{"formula": "Cr2AlC MAX phase", "sg": "P63/mmc", "case": "neutral Al vacancy, Al-rich", "xc": "PBEsol", "formation energy [eV]": 2.18}
{"formula": "Mg(BF4)F (100)", "sg": "C2/c, #15", "xc": "r²SCAN", "surface energy [J/m2]": 0.33}
{"formula": "TiFeCoSi", "sg": "F-43m, #216", "xc": "r²SCAN", "volume [Å³/atom]": 11.6}
{"formula": "Sc2OsIr", "sg": "Fm-3m", "case": "(311) surface", "xc": "r²SCAN", "work function [eV]": 3.52}
{"formula": "Fe5Ni7 (312)", "sg": "C2/m, #12", "xc": "the study of adsorption in BEEF-vdW (on RPBE's structures)", "spread of the adsorption energy of H over BEEF-vdW's ensemble [eV]": 0.06}
{"formula": "Ca2Pt6B", "sg": "Fm-3m, #225", "xc": "r²SCAN", "remark": "with spin-orbit coupling", "energy above competing phases [meV/atom]": 41}
{"formula": "MgHgZn2S4", "sg": "I-42m, #121", "xc": "DD-r2SCANH with spin-orbit coupling", "excess of the least direct gap over the band gap by DD-r2SCANH [eV]": 0.00}
{"formula": "orthorhombic PdS2", "xc": "r2SCAN+rVV10", "density [g/cm³]": 4.95, "energy above competing phases [meV/atom]": -31, "cohesive energy [eV/atom]": 3.86, "lab value": "density = 4.71 g/cm³ (orthorhombic)"}